formula & symmetry & case & theory & result \\
\hline
NaCuIn2Se4 & Fmm2 & - & SevenNet-0+D3(BJ) (machine-learned potential) & cell volume per atom 27 A^3/atom \\
MgLa2 & I4/mmm & at 6 GPa & r²SCAN & density of states N(E) averaged over approximately EF ± 0.2 eV 0.899 states/eV per atom; Fermi-surface average of vF 4.258 10⁵ m/s \\
W2AlInO8 & Cm & - & r²SCAN & cell volume per atom 11 A^3/atom \\
ZnInGaSe2Te2 & C2 & - & r²SCAN & formation enthalpy -0.6 eV atom⁻¹ \\